NiWP (P-62m) by DFT-LDA => shear modulus G 103 GPa, E 276 GPa
Zn<sub>4</sub>Pt<sub>3</sub>Ni (P2/m) by r²SCAN => net magnetization 0.00 μ_B/atom
HfC (P63/mmc) by r²SCAN => density 12.26 g/cm³, decomposition energy ΔE<sub>d</sub> (compound minus competing phases) 287 meV per atom, E<sub>coh</sub> 7.79 eV atom⁻¹, Fermi-level density of states 0.16 per eV per atom; vs lab value: HfC (NaCl type, Fm-3m): cohesive energy 8.505 eV per atom; HfC (cubic, Fm-3m): density 12.7 g/cm³
Sc<sub>4</sub>O<sub>5</sub> (I4/m), no spin by r²SCAN => volume 11.6 Å^3/atom